Calculated properties

With r²SCAN, we obtain for the (011) surface plane of ZrGa2 [#74] a work function of 4.6 eV.
With r²SCAN, we obtain for the (0001) surface plane of Au2Al3Pb [#164] a work function of 3.9 eV.
Calculations on the (001) surface plane of Ca2Sc2InO2 [#139] with r²SCAN yield a work function of 3.0 eV.
With r²SCAN+rVV10, we obtain for the (010) surface plane of W2Re3O2N8H5 [#8] a work function of 4.5 eV.
Calculations on the (01-12) surface of Hf2N [P-3m1] with r²SCAN yield a work function of 3.0 eV.
With r²SCAN, we obtain for the (10-14) surface plane of W2Mo2C3O2 [#166] a work function of 5.5 eV.
Calculations on the (021) surface of TiMnSi2 [Pbam] with r²SCAN yield a work function of 4.6 eV.
With r²SCAN, we obtain for the (20-3) surface of Eu4ZrN4 [C2/m] a work function of 2.3 eV.
Calculations on the (001) surface plane of Nb3Au2 [#139] with r²SCAN+rVV10 yield a work function of 4.8 eV.
Calculations on the (001) surface plane of MgNiPt5Au3 [#12] with r²SCAN yield a work function of 5.2 eV.
Calculations on the (101) surface plane of Zr2S [#62] with r²SCAN+rVV10 yield a work function of 3.5 eV.
With r²SCAN, we obtain for the (010) surface plane of Fe9Al2B9 [#63] a work function of 4.0 eV.
Calculations on the (10-14) surface plane of Ti3Nb2Ru2 [#166] with r²SCAN yield a work function of 3.6 eV.
With r²SCAN, we obtain for the (10-14) surface plane of Sc2CS [#166] a work function of 4.0 eV.
Calculations on the (001) surface plane of ZnTa3S6 [#11] with GGA-PBEsol yield a work function of 4.3 eV.
Calculations on the (100) surface plane of Zr3Ni [#62] (non-spin-polarized) with r²SCAN yield a work function of 3.5 eV.
With r²SCAN, we obtain for the (131) surface plane of LaPbGe [#63] a work function of 3.4 eV.
With r²SCAN, we obtain for the (100) surface plane of NiZnAs [#129] (non-spin-polarized) a work function of 4.7 eV.
Calculations on the (10-14) surface plane of Ni2ZnGe3 [#166] (non-spin-polarized) with r²SCAN yield a work function of 4.7 eV.
With r²SCAN, we obtain for the (107) surface plane of Y2Pd [#139] a work function of 3.1 eV.
Calculations on the (100) surface plane of MnPtSi [#62] with r²SCAN yield a work function of 4.2 eV.
Calculations on the (210) surface plane of MoRe2Al [#225] with r²SCAN yield a work function of 4.5 eV.
Calculations on the (110) surface plane of Ni2AlSi [#123] (non-spin-polarized) with r²SCAN yield a work function of 4.8 eV.
With r²SCAN, we obtain for the (100) surface plane of GaHf6N3 [#11] a work function of 3.9 eV.
With r²SCAN, we obtain for the (10-14) surface plane of YZrN2 [#166] a work function of 1.7 eV.
With r²SCAN, we obtain for the (112) surface of TiIrGe [Pnma] a work function of 4.7 eV.
With r²SCAN, we obtain for the (10-11) surface plane of Ti2Co3Si [#194] a work function of 3.9 eV.
With r²SCAN, we obtain for the (100) surface plane of TiIrGa5 [#123] a work function of 4.6 eV.
Calculations on the (110) surface plane of TaW2Mo2 [#139] with r²SCAN yield a work function of 4.7 eV.
Calculations on the (110) surface plane of Ni3Zn2Si [#123] (non-spin-polarized) with r²SCAN yield a work function of 4.7 eV.
With r²SCAN, we obtain for the (0001) surface plane of PbHf3N2 [#194] a work function of 4.5 eV.
Calculations on the (110) surface plane of PdSe [#131] with r²SCAN yield a work function of 5.5 eV.